Compound, Case, Method, Remark, Result
pristine TiN(100), "reaction MoCl5 → MoCl4* + Cl* at a full inhibitor layer of benzaldehyde (bound by benzaldehyde → benzaldehyde*; 2.2 per nm²), less one molecule per cell,, 1.78 nm² surface unit cell, gas-phase pressure of 10 Pa", transition-state theory on rev-vdW-DF2//r²SCAN+rVV10, "not checked against measurements; an unconfirmed saddle; its electronic state is in doubt; other bonds change too; the inhibitors move aside, over an unknown barrier; with estimated vibrations", "Arrhenius activation energy of the reaction from the adsorbed state (400 °C) 0.80 eV; log10 of the rate constant of the reaction from the adsorbed state in s⁻¹ (400 °C) 7.2; log10 of the reverse rate constant in s⁻¹ (400 °C) 6.8; log10 of the forward rate per site in s⁻¹, ignoring the reverse reaction (400 °C) 4.1"
amorphous HfO2 with 6.7 OH/nm², "reaction O-H* + HfCl4 → O-HfCl3* + HCl at a full inhibitor layer of phenylphosphonic acid (bound by PhPO3H2 + OH* → PC6H5O3* + H* + H2O; 3.3 per nm²), 1.19 nm² surface unit cell, gas-phase pressure of 10 Pa", transition-state theory on rev-vdW-DF2//r²SCAN+rVV10, not checked against measurements; an unconfirmed saddle; one patch of a glass that a learned potential made; with estimated vibrations, Arrhenius activation energy of the reaction from the adsorbed state (250 °C) 1.05 eV; log10 of the rate constant of the reaction from the adsorbed state in s⁻¹ (250 °C) 3.0; log10 of the reverse rate constant in s⁻¹ (250 °C) 5.7; log10 of the reaction probability per collision (250 °C) -7.7